Computed values

Ca2MgNi16 in R3m, #160 was studied in r²SCAN, where its N(E_F) equals 0.99 per eV per atom. Ba2MnS4 in Pnma, #62 was studied in r2SCAN+rVV10, where its N(E_F) equals 0.25 per eV per atom. Within r²SCAN, V2CoPt in P4/mmm is found to have a N(E_F) of 0.80 per eV per atom. Ca2Cu4AuGe3 in P-4m2, #115 was studied in r²SCAN, where its N(E_F) equals 0.36 per eV per atom.